Calculated properties

Calculations on phosphorus at the nitrogen position (next to 5 Ti and 1 V) in VTi5C3N3 (space group Pm, monoclinic) (1 out of 6) with r2SCAN meta-GGA yield a lattice parameter a of 4.347 Å, a b lattice parameter of 4.321 Å, a unit cell dimension c of 6.820 Å, a ⟨d⟩ from the doped site to its 6 NNs of 2.315 Å and a relative change in mean atomic volume of 5.338 %.
With DFT (PBEsol), we obtain for a (110)-oriented surface of Zn2IrY8 (space group C2/m, monoclinic) (9.6 Å thick film) a density of states within about 0.2 eV of the Fermi energy of 1.221 states/eV per atom.
Calculations on potassium at the calcium position in K2NiF4-type dicalcium silicate (space group I4/mmm, tetragonal) (1 out of 10) with r2SCAN meta-GGA yield a substitutional energy of 5.46 eV.
Calculations on a (100)-oriented surface of MgBaO2 (space group P4/nmm, tetragonal) (5.9 Å thick film) with r²SCAN+D4 yield a theoretical band gap of 2.93 eV.
Calculations on a (110)-oriented surface of SnIn2Ag8 (space group C2/m, monoclinic) (8.1 Å thick film) with DFT (PBEsol) yield a work function of 4.25 eV.
Calculations on the (010) surface of ZrCoGe (space group Pnma) (7.8 Å film) with r2SCAN meta-GGA yield a mean distance to the closest neighbouring atom of 2.426 Å, a slab thickness d between the centres of the outermost atoms of 6.320 Å and a shortest interatomic contact of 2.311 Å.
Calculations on gallium at the aluminum position in AlPd3Pt4 (space group C2/m, monoclinic) (1 out of 4) with r2SCAN meta-GGA yield a density of states within about 0.4 eV of the Fermi energy of 0.920 states/eV per atom.
Calculations on a neutral vacant niobium site (site 4 of 5) in WNb11 (space group Immm, orthorhombic) (supercell size: 36 atoms, chemical potential limit: Nb-rich) with r2SCAN meta-GGA yield a formation energy E_f of 2.87 eV.